Computed values

Zr2PdNi3In2 in P-4m2, Ti dopant on a Zr site, 1/8 substitution
functional: DFT-r2SCAN
density of states within about 0.4 eV of the Fermi level: 0.675 states/eV per atom

Hf2ZrV2Se10 in C2/m
functional: r2SCAN+D3(BJ)
density of states within about 0.4 eV of the Fermi level: 0.387 states/eV per atom
spin polarisation near the Fermi level: 64.12 %
largest spin moment on one atom: 1.476 μB

HfRh3Ge2 in P63/mmc
functional: mTASK
density of states within about 0.4 eV of the Fermi level: 0.265 states/eV per atom

CrPt6Au in P4/mmm, neutral Cr on the Pt site (next to 4 Cr and 8 Pt), supercell of 32 atoms
functional: DFT-r2SCAN
density of states within about 0.4 eV of the Fermi level: 0.968 states/eV per atom
spin polarisation near the Fermi level: 34.41 %
largest spin moment on one atom: 2.955 μB